Calculated properties

At the vdW-DF-C09 level, anatase HfO$_2$ shows a single-crystal elastic constant C33 of 228.2 GPa and a single-crystal elastic constant C44 of 23.67 GPa.